DFT (PBEsol) predicts that a neutral vacant Ge site in natisite-type Na2TiGeO5 (36-atom cell, μi = μi(pure element)) has a formation energy of 11.23 eV.
r2SCAN+D4 gives a neutral vacant P site in B6PAs3Sb2 [P3m1] (48-atom cell, μi = μi(pure element)) (remark: doubtful: it includes the strain energy of another functional's geometry) a formation energy of 3.99 eV.
DFT (PBEsol) predicts that a neutral vacant Ru site (site 2 of 2) in PbSnRu2O6 [R3] (30-atom cell, μi = μi(pure element)) (remark: doubtful: it relaxed to a cell whose proportions differ from the given one's by over 8%) has a formation energy of -0.57 eV.
r2SCAN+rVV10 predicts that neutral interstitial O in SnGe6STe6 [Cm] (42-atom cell, μi = μi(pure element)) has a formation energy of -0.70 eV.
TM predicts that a neutral Fe antisite on the Hf site in MgHfFe4 [F-43m] (24-atom cell, μi = μi(pure element)) (remark: doubtful: it includes the strain energy of another functional's geometry) has a formation energy of 1.97 eV.
DFT (LDA) gives a neutral vacant Si site (site 3 of 11) in Ge4Si11C [Cm] (32-atom cell, μi = μi(pure element)) (remark: doubtful: it includes the strain energy of another functional's geometry) a formation energy of 2.03 eV.
PET-OMAD-S (machine-learned potential) gives a neutral Ge-on-S antisite (4-fold site) in GeS [Amm2] (24-atom cell, Ge-rich) (remark: doubtful: it includes the strain energy of another functional's geometry) a formation energy of 1.46 eV.
rVV10 gives a neutral vanadium antisite on the W site (site 1 of 2) in W2VReS8 [Pmm2] (24-atom cell, μi = μi(pure element)) a formation energy of -0.21 eV.
SevenNet-l3i5+D3(BJ) (machine-learned potential) predicts that a neutral As-on-P antisite (site 4 of 7) in Ga8P7As [P1] (32-atom cell, from the pure elements) has a formation energy of 0.16 eV.
DFT (PBEsol) gives a neutral vacant Mn site in Ca3MnNiO6 [R-3c] (44-atom cell, μi = μi(pure element)) (remark: not the ground state) a formation energy of 7.03 eV.
SevenNet-0 (machine-learned potential) gives a neutral Al antisite on the Sn site (4-fold site) in BaAl2Sn2 [P4/nmm] (30-atom cell, μi = μi(pure element)) (remark: doubtful: it relaxed to a cell whose proportions differ from the given one's by over 8%) a formation energy of 0.24 eV.
DFT (r2SCAN) predicts that a neutral Cu-on-Ni antisite (next to 2 Cu and 10 Ni) in Ni8Cu [I4/mmm] (27-atom cell, Ni-rich) has a formation energy of -0.13 eV.
DFT (PBEsol) gives a neutral vacant Hf site in HfSiO4 [I41/amd] (36-atom cell, μi = μi(pure element)) (remark: doubtful) a formation energy of 19.15 eV.
DFT (LDA) gives a neutral S self-interstitial in MgS [Pmmn] (S-rich environment, 72 atoms per supercell) (remark: doubtful: it includes the strain energy of another functional's geometry) a formation energy of 0.23 eV.
hybrid DFT (HSE06) predicts that neutral interstitial O in PtZn3 [Pm-3m] (Pt-rich environment, 32 atoms per supercell) (remark: doubtful: it includes the strain energy of another functional's geometry) has a formation energy of -1.16 eV.
hybrid DFT (HSE06) predicts that a neutral vacant Ni site in IrNiCu2Al4 [Cmm2] (32-atom cell, μi = μi(pure element)) (remark: doubtful: it includes the strain energy of another functional's geometry) has a formation energy of 2.02 eV.
DFT (PBEsol) predicts that a neutral vacant La site (site 1 of 3) in La5Si2Sb [Fmmm] (32-atom cell, μi = μi(pure element)) has a formation energy of 0.93 eV.
DFT (LDA) predicts that a neutral vacant Si site (site 1 of 2) in ordered Ge0.6Si0.4 [I-4m2] (Ge-rich environment, 30 atoms per supercell) (remark: doubtful: it includes the strain energy of another functional's geometry) has a formation energy of 2.77 eV.
DFT (r2SCAN) predicts that a neutral vacant Sn site in K2CaSnO4 [P2/m] (32-atom cell, μi = μi(pure element)) has a formation energy of 10.37 eV.
PET-OMat-S (machine-learned potential) gives a neutral vacant Zn site (site 2 of 5) in MgZn5S5Te [P3m1] (48-atom cell, μi = μi(pure element)) a formation energy of 2.60 eV.
hybrid DFT (HSE06) gives a neutral Zn vacancy in FeZn2Al6 [P-62m] (27-atom cell, from the pure elements) (remark: doubtful: it includes the strain energy of another functional's geometry) a formation energy of 1.14 eV.
hybrid DFT (HSE06) gives a neutral Mn antisite on the Ni site (next to 4 Fe, 4 Mn, 2 Ni and 2 Pd) in Mn2Fe4PdNi5 [P2/m] (24-atom cell, μi = μi(pure element)) (remark: doubtful: it includes the strain energy of another functional's geometry) a formation energy of 1.54 eV.
DFT (LDA) predicts that a neutral vacant I site (site 3 of 3) in ordered Na0.8Li0.2I [R-3m] (30-atom cell, μi = μi(pure element)) (remark: doubtful: it includes the strain energy of another functional's geometry) has a formation energy of 4.02 eV.
SevenNet-0 (machine-learned potential) predicts that a neutral vacant Pt site (next to 6 Fe and 6 Ni) in Fe4Pt3Ni5 [Amm2] (24-atom cell, μi = μi(pure element)) has a formation energy of 1.36 eV.